Simulation summary

AM05+U run on Mg₂O₆WZn [R3] finished: calculated largest energy gap near the Fermi level = 3.100 eV, calculated HOMO-LUMO energy gap ΔEHL = 3.100 eV
r²SCAN run on AlAs₈Ga₃In₄ [Pm], neutral In-site vacancy (site 1 of 4), 32-atom cell, from the pure elements (remark: doubtful) finished: formation energy E_f = 3.72 eV